First-principles data

[PBEsol] Li3PTe4 [I-43m]: lowest optical-branch frequency at the BZ center (negative for an imaginary mode) = 21.07 cm^-1
[PET-OMat-S (machine-learned potential)] CuSbTe [Pmn21]: bulk modulus B0 = 63 GPa